Calculated properties

We ran r2SCAN meta-GGA on hexagonal SnAlFe$_{6}$ (P-6m2) and found that its compression modulus is 138 GPa.